{"compound": "Cs1 H2 K4 Rb1 Te2", "space_group": "I4/mmm", "method": "DFT (LDA)", "remark": "doubtful: the cell and its end members may not have kept one structure", "mixing energy relative to RbK2TeH and CsK2TeH in the P4/mmm structure [meV atom⁻¹]": -0.113}